{"formula": "2H-CuAlO2", "sg": "P63/mmc, #194", "case": "under 4 GPa", "xc": "GGA-PBEsol", "frequency of the lowest Γ-point optical mode (negative values denote imaginary frequencies) [cm-1]": 70.49, "κl,avg (300 K) [W/m·K]": 71.05, "κL perpendicular to c at room temperature [W/m·K]": 65.19, "lattice contribution to the c-axis thermal conductivity at room temperature [W/m·K]": 82.76, "isotropic average of the lattice thermal conductivity tensor at room temperature in the absence of isotopic disorder [W/m·K]": 72.11, "experimental value": "CuAlO2 (delafossite, R-3m) at ambient pressure: thermal conductivity = 3.5 W/(m K) (298 K), thermal conductivity = 3.5 W/(m K) (298 K, bulk material)"}
{"formula": "InAl2BAs4", "sg": "R3m, #160", "xc": "r²SCAN", "frequency of the lowest Γ-point optical mode (negative values denote imaginary frequencies) [cm-1]": 45.54}
{"formula": "BeZn5Te6", "sg": "P3m1, #156", "xc": "GGA-PBEsol", "frequency of the lowest Γ-point optical mode (negative values denote imaginary frequencies) [cm-1]": 27.31, "average ε∞": 8.642, "directionally averaged long-wavelength refractive index": 2.940}
{"formula": "Cs2AuPbF6", "sg": "Fm-3m, #225", "xc": "HSE", "frequency of the lowest Γ-point optical mode (negative values denote imaginary frequencies) [cm-1]": 51.99}
{"formula": "K3BiSe4", "sg": "C2/m", "case": "on the lattice of Ag3BiSe4", "xc": "r²SCAN", "frequency of the lowest Γ-point optical mode (negative values denote imaginary frequencies) [cm-1]": -67.69}
{"formula": "RuSn2", "sg": "I4/mcm, #140", "case": "(110) plane strained biaxially by +1%", "xc": "HSE", "frequency of the lowest Γ-point optical mode (negative values denote imaginary frequencies) [cm-1]": 88.79}
{"formula": "TiNbCN", "sg": "P4/mmm, #123", "case": "with the lattice vectors of ZrNbCN", "xc": "GGA-PBEsol", "frequency of the lowest Γ-point optical mode (negative values denote imaginary frequencies) [cm-1]": 181.0}
{"formula": "TaNi2In", "sg": "Fm-3m, #225", "xc": "HSE", "frequency of the lowest Γ-point optical mode (negative values denote imaginary frequencies) [cm-1]": 148.1}
{"formula": "HgZn4S4Te", "sg": "R3m, #160", "xc": "GGA-PBEsol", "frequency of the lowest Γ-point optical mode (negative values denote imaginary frequencies) [cm-1]": 26.65}
{"formula": "BaZnGa3", "sg": "I-4m2, #119", "xc": "GGA-PBEsol", "frequency of the lowest Γ-point optical mode (negative values denote imaginary frequencies) [cm-1]": 59.10}
{"formula": "MoHf2C3", "sg": "P3m1, #156", "xc": "PET-OMat-S (machine-learned potential)", "frequency of the lowest Γ-point optical mode (negative values denote imaginary frequencies) [cm-1]": 59.12}
{"formula": "Pb4Cd2Se3Te3", "sg": "Cm, #8", "xc": "GGA-PBEsol", "frequency of the lowest Γ-point optical mode (negative values denote imaginary frequencies) [cm-1]": 29.88}